- CH<sub>2</sub>CN → CN + CH<sub>2</sub> (gas phase), parent molecule: cyanomethyl radical: CCSD(T)//ωB97X-D3(BJ) (remark: not checked against measurements) BDE(0 K) 5.81 eV
- C<sub>2</sub>H<sub>4</sub> on a β-Si<sub>3</sub>N<sub>4</sub>(0001) substrate with OH and NH areal densities of 6.0 and 6.0 nm⁻², respectively, adsorbed without dissociation, 0.67/nm²: RPBE-D3//r2SCAN+rVV10 (remark: not checked against measurements; the surface is metastable, as it has a lower form) E<sub>slab</sub>+ads − E<sub>slab</sub> − E<sub>ads</sub>,free -0.27 eV